[HSE06] O vacancy with 2 added H atoms near the monoclinic HfO2(001)/amorphous SiO2 interface, 0.7 Å from interface 1, on the monoclinic HfO2 side (remark: one site in one model; the passivant doesn't stay bonded at the defect; a nearby site is lower; a lower state of another sort isn't counted; its depth differs with its charge; this method missed its lab check): E(+4/+2) − E_v, m-HfO2 = 2.35 eV